Simulation summary

When AgCoTe4 (20-1) (space group #12) (a half-occupied layer of Te termination above Ag) is calculated with r2SCAN+rVV10, the work function φ is 4.9 eV.

When europium dicarbide (101) (space group #139) (a half-occupied layer of Eu termination above C) is calculated with DFT-r2SCAN, the work function φ is 2.3 eV.

We ran DFT-r2SCAN on Ca2Pt2ZnAl (110) (space group #72) (a half-occupied layer of Pt termination above Ca) and found that its work function φ is 3.3 eV.

We ran DFT-r2SCAN on the (001) surface of NdRh2P2 (space group P4/nmm) (ending in Nd over Rh) and found that its work function φ is 2.8 eV.

When ZrRhGe (001) (space group #62) (Rh termination above Ge) is calculated with DFT-r2SCAN, the work function φ is 4.4 eV.

When LaFe4Al8 (100) (space group #139) (Al termination above Al and 4 Fe) is calculated with DFT-r2SCAN, the work function φ is 4.5 eV.

We ran DFT-r2SCAN on the (100) surface of HfTi3C4 (space group Pm-3m) (ending in Ti2C2 over HfTiC2) and found that its work function φ is 4.7 eV.

When Ta3VO8 (20-1) (space group #8) (V termination above O) is calculated with DFT-r2SCAN, the work function φ is 3.5 eV.